Calculated properties

GAM run on Mg2Al2S2Se3, neutral Al-on-Mg antisite in a sheet, 36-atom cell (remark: doubtful) finished: net spin moment of the cell = 0.295 μB, largest spin moment on one atom = 0.013 μB
MACE-MPA-0 (machine-learned potential) run on GaPtSi (P4/nmm) finished: volume = 17 Å³ per atom
HSE06 hybrid DFT run on In3AgAu2Ca3 (P-62m), (10-10) facet, 6.8 Å thick (remark: doubtful: it includes the strain energy of another functional's geometry) finished: surface energy = 0.9 J/m²
rSCAN run on zircon-type ScAsO4 finished: formation energy = -2.5 eV per atom
HSE06 hybrid DFT run on Pd6BC (P312) (remark: doubtful: it includes the strain energy of another functional's geometry) finished: energy of mixing from Pd3B and Pd3C in the P6322 structure = 2.592 meV/atom
r2SCAN meta-GGA run on Ge2SbSe3 (P-1), neutral interstitial antimony, 36-atom cell, chemical potentials of the pure elements (remark: doubtful: it includes the strain energy of another functional's geometry) finished: formation energy = 1.4 eV
r2SCAN meta-GGA run on EuAu2Ge2 (I4/mmm), (100) surface, 4.4 Å film (remark: doubtful: it includes the strain energy of another functional's geometry) finished: surface energy = 0.9 J/m²
vdW-DF3-opt1 run on CaAuMgZnGa (C2) finished: computed band gap = 0.0 eV
HSE06 hybrid DFT run on InPO4 (I-4), (100) surface, 7.8 Å film (remark: doubtful: it includes the strain energy of another functional's geometry) finished: surface energy = 0.4 J/m²
r2SCAN meta-GGA run on 1T-HfSe2 (P-3m1), ruthenium substituting for hafnium, Ru doping level: 11.1% (remark: doubtful: the moment doesn't fit the electron count, so bands are partly filled on this k-mesh) finished: net spin moment of the cell = 1.883 μB, largest spin moment on one atom = 1.200 μB
DFT-LDA run on Y2ScInN4 (Pmm2), neutral Y vacancy (site 2 of 2), 32-atom cell (remark: doubtful: the moment doesn't fit the electron count, so bands are partly filled on this k-mesh) finished: net spin moment of the cell = 1.184 μB, largest spin moment on one atom = 0.175 μB
HSE06 hybrid DFT run on SnMoS4 (Pmmn) finished: computed band gap = 0.0 eV
r2SCAN+rVV10 run on CaW2B6 (Immm), neutral Ca-on-W antisite, 27-atom cell, from the pure elements (remark: doubtful: it includes the strain energy of another functional's geometry) finished: formation energy = 3.8 eV
AM05 run on Al6CoLa (P4/mmm), germanium substituting for aluminum (5-fold site), substituted fraction x = 1/24 (remark: doubtful: it includes the strain energy of another functional's geometry) finished: substitution energy = -0.8 eV
r2SCAN meta-GGA run on Fr4K2I3Cl3 (P-3m1) finished: volume = 47 Å³ per atom
DFT-LDA run on SnRh3 (P63/mmc) (remark: doubtful: it includes the strain energy of another functional's geometry) finished: formation energy = -0.3 eV per atom
r2SCAN+D4+SOC run on Cu4Mg2Si2S2SbTe5 (P1), two solute atoms near each other (remark: doubtful: it includes the strain energy of another functional's geometry) finished: interaction energy of the pair (negative for attraction) = -0.242 eV
GGA-PBEsol run on Sc2FeCo3 (P63/mmc) finished: elastic constant C13 = 93.62 GPa, elastic constant C33 = 250.3 GPa, elastic constant C44 = 48.80 GPa, largest spin moment on one atom = 1.982 μB, Poisson's ratio (Hill average) = 0.328, longitudinal speed of sound in a polycrystal = 5.691 km/s
r2SCAN+D3(BJ)-ATM run on ordered Cd0.5Zn0.5S0.25Se0.75 (P3m1), neutral interstitial hydrogen, 32-atom cell, chemical potentials of the pure elements finished: formation energy = 2.3 eV
vdW-DF-C09 run on Sn4Ir4Sr3 (I-42m), neutral tin vacancy, 33-atom host supercell finished: density of states within about 0.4 eV of the Fermi level = 0.540 states/eV per atom
GGA-PBEsol run on PdAuBi6 (R-3) finished: computed band gap = 0.0 eV
HSE06 hybrid DFT run on CuNi5 (P4/mmm), (101) facet, 4.8 Å thick (remark: doubtful: it includes the strain energy of another functional's geometry) finished: surface energy = 1.4 J/m²
PBEsol+D4 run on ULi2N2 (P-3m1) finished: magnetic moment = 0.3 μB per atom
r2SCAN+rVV10 run on Sn2OF5 (C2/m), nitrogen substituting for oxygen, substituted fraction x = 1/4 finished: net spin moment of the cell = 1 μB, largest spin moment on one atom = 0.171 μB
HSE06 hybrid DFT run on Li2RuSnO6 (Pnn2), (100) surface, 7.4 Å film finished: magnetic moment = 0.1 μB per atom
SCAN+rVV10 run on RhTiAs (F-43m), (110) facet, 4.1 Å thick (remark: doubtful: it includes the strain energy of another functional's geometry) finished: surface energy = 2.0 J/m²
GGA-PBEsol run on Ti3NbSi3Ge (Pm), neutral silicon vacancy (site 2 of 3), 32-atom host supercell finished: mean outward shift of the defect site's first shell of neighbours = -0.028 Å, largest shift of a host atom = 0.109 Å
r2SCAN meta-GGA run on FeNaO6I (P312) (remark: doubtful) finished: electron effective mass = 4.12 electron masses
DFT-LDA run on AlIrMn2 (F-43m), (110) facet, 4.1 Å thick finished: density of states within about 0.2 eV of the Fermi level = 0.714 states/eV per atom, spin polarisation near the Fermi level = -17.55 %, largest spin moment on one atom = 4.092 μB
r2SCAN+D3(BJ) run on Bi2PdCs2 (Cmcm), (010) facet, 7.6 Å thick finished: electron affinity = 1.6 eV
SevenNet-l3i5 (machine-learned potential) run on Au3Ag8 (C2/m), (100) surface, 8.7 Å film finished: surface energy = 1.0 J/m²
rVV10 run on ScSe2 (P-1), ultrathin sheet, 2-layer stack finished: hole mass (harmonic mean over directions) = 1.071 m_e